DFT (PBEsol) run on KNaTiF6 (P312), +3% biaxial strain in the (10-10) plane finished: softest optical mode frequency at q = 0 (negative if unstable) = 65.85 cm-1, average ε_∞ = 1.992, mean long-wavelength refractive index = 1.411
rMS-RPBEl run on Cd3ZnS2Te2 (R3m) finished: theoretical E_g^dir = 0.410 eV
r2SCAN meta-GGA run on Al₂CuSe₃Br (Cm, No. 8), on the lattice of CuAl2Se3I finished: softest optical mode frequency at q = 0 (negative if unstable) = 49.29 cm-1, average ε_∞ = 5.284, mean long-wavelength refractive index = 2.299
HSE06 hybrid DFT run on Ru₂ZrHfSb₂ (P4̄m2, No. 115) finished: formation energy per atom = -0.71 eV/atom
r2SCAN+rVV10 run on BiRuTa (F4̄3m, No. 216) finished: average volume per atom = 20.4 Å3/atom
SevenNet-0 (machine-learned potential) run on ZnPtSi (P4/nmm, No. 129) (remark: doubtful: it relaxed to a cell whose proportions differ from the given one's by over 8%) finished: elastic stiffness c11 = 147.0 GPa, elastic stiffness c12 = 88.65 GPa, elastic stiffness c13 = 96.66 GPa, elastic stiffness c33 = 147.7 GPa, elastic stiffness c44 = 12.09 GPa
DFT (PBEsol) run on Ba₂KO₆At (R3̄, No. 148) finished: hole conductivity effective mass (directional harmonic mean) = 2.067 mₑ, elastic stiffness c11 = 96.88 GPa, elastic stiffness c12 = 45.58 GPa, elastic stiffness c13 = 34.16 GPa, elastic stiffness c33 = 96.63 GPa
r2SCAN+rVV10 run on MoPt4 (I4/m) finished: formation energy per atom = -0.28 eV/atom
r2SCAN meta-GGA run on Tl₆Si₅ (R3̄c, No. 167) (remark: without LO-TO splitting) finished: highest phonon wavenumber at q = 0 (without LO–TO splitting) = 421 cm-1
GFN1-xTB (tight binding) run on GaAl2BP4 (P3m1), +1% biaxial strain in the (0001) plane finished: E(ε) − E(0) = 2.126 meV per atom, direction-averaged in-plane stress σ_ip (positive for tension) = 1.729 GPa
HSE06 hybrid DFT run on CaHfO3 (Imma) finished: theoretical band gap E_g = 5.72 eV
r2SCAN+D4 run on GaZn₂AgSe₄ (I4̄2m, No. 121), -2.4% uniaxial strain along [110] finished: average volume per atom = 23.3 Å3/atom
DFT (PBEsol) run on VRb₂F₄ (I4/mmm, No. 139), +0.5% biaxial strain in the (001) plane finished: average volume per atom = 16.9 Å3/atom
r2SCAN meta-GGA run on Al₃PSb₂ (P3m1, No. 156) finished: formation energy per atom = -0.35 eV/atom
HSE06 hybrid DFT run on L10 IrTa, +1.5% uniaxial strain along [100], other dimensions held finished: softest optical mode frequency at q = 0 (negative if unstable) = 119.6 cm-1
rVV10 run on Sc₂S₂BrI (Pmm2, No. 25) finished: average volume per atom = 27.6 Å3/atom
r2SCAN meta-GGA run on Pd₄Se (P4̄2₁c, No. 114), -2% biaxial strain in the (001) plane finished: softest optical mode frequency at q = 0 (negative if unstable) = 67.52 cm-1
HSE06 hybrid DFT run on InGaAl2P4 (P-42m) finished: theoretical band gap E_g = 2.34 eV
WC run on InNb₄SiC₂ (P6̄m2, No. 187), on the lattice of Nb4InGaC2 finished: density of states within about 0.2 eV of the Fermi energy = 0.477 states/eV per atom
HSE06 hybrid DFT run on AuCsSe₃ (C2/c, No. 15), +2.4% shear strain between [001] and [010] finished: theoretical E_g^dir = 1.815 eV
r2SCAN meta-GGA run on Cu₂HfSc (I4/mmm, No. 139) finished: density of states within about 0.2 eV of the Fermi energy = 0.897 states/eV per atom, Fermi velocity averaged over the Fermi surface = 3.254 10⁵ m/s, direction-averaged Drude plasma frequency = 4.537 eV, in-plane Drude plasma frequency = 4.531 eV, ħω_p,c = 4.549 eV, orientation-averaged ρλ product = 10.33 10⁻¹⁶ Ω m²
HSE06 hybrid DFT run on AlGaN₂ (P3m1, No. 156), -1.2% biaxial strain in the (10-10) plane finished: theoretical band gap E_g = 4.33 eV
rigid-ion Morse (force field) run on GeZr₂O₆ (Cm, No. 8) finished: average volume per atom = 12.4 Å3/atom
PET-MAD-S 1.6 (machine-learned potential) run on ScCaKF₆ (P6̄, No. 174) (remark: without LO-TO splitting) finished: highest phonon wavenumber at q = 0 (without LO–TO splitting) = 444 cm-1
HSE06 hybrid DFT run on PdCoNb₄Ti₆ (I4/mmm, No. 139) finished: density of states within about 0.4 eV of the Fermi energy = 1.033 states/eV per atom
BEEF-vdW run on SnLi₂GeSe₂S₂ (Cm, No. 8) finished: formation energy per atom = -0.79 eV/atom
r2SCAN+D3(BJ)-ATM run on MgK₂GeS₄ (I4̄2m, No. 121) finished: average volume per atom = 23.4 Å3/atom
PET-MAD-S 1.6+D3(BJ) (machine-learned potential) run on LaFClI (R3m), +1.5% biaxial strain in the (0001) plane, other dimensions held finished: E(ε) − E(0) = 5.003 meV per atom, direction-averaged in-plane stress σ_ip (positive for tension) = 1.852 GPa
DFT (PBEsol) run on Mg3BN3 (P63/mmc), +1.6% biaxial strain in the (10-10) plane, other dimensions held finished: theoretical E_g^dir = 1.291 eV
r2SCAN meta-GGA run on CdZnMg₂O₄ (I4̄, No. 82) finished: average volume per atom = 12.8 Å3/atom
r2SCAN+SOC run on NiScMg (Cmcm, No. 63) finished: average volume per atom = 17.4 Å3/atom
HSE06 hybrid DFT run on YAgSSe (R3m, No. 160) finished: formation energy per atom = -1.46 eV/atom